HSE06+D3(BJ) predicts that TiSnTe4 (#156) has an enthalpy of formation of -0.44 eV/atom.
WC predicts that MnNb2O6 (#12) (remark: doubtful: it includes the strain energy of another functional's geometry) has an enthalpy of formation of -2.46 eV/atom.
r²SCAN gives ZnTeO4 (#13) an enthalpy of formation of -1.25 eV/atom.
r²SCAN predicts that RbKMg2Sb2 (#99) has an enthalpy of formation of -0.73 eV/atom.
HSE06 gives Zr3Pd4Bi3As (#23) an enthalpy of formation of -0.75 eV/atom.
PET-OMAD-S+D3(BJ) (machine-learned potential) predicts that Ga2AlNP2 (I-4m2) has an enthalpy of formation of -0.35 eV/atom.
optB86b-vdW gives ScHfO (#129) an enthalpy of formation of -2.09 eV/atom.
PET-OMAD-S (machine-learned potential) predicts that RbAgTe (#187) has an enthalpy of formation of -0.58 eV/atom.
LDA predicts that RbKO2 (C2/c) (remark: doubtful: it includes the strain energy of another functional's geometry) has an enthalpy of formation of -1.34 eV/atom.
optPBE-vdW gives ReMoS3Te (P3m1) an enthalpy of formation of -0.53 eV/atom.
SG4 gives SrCaPtZn (#216) an enthalpy of formation of -0.35 eV/atom.
r²SCAN+D3(BJ) predicts that Lu2Sc2InN5 (#160) has an enthalpy of formation of -1.75 eV/atom.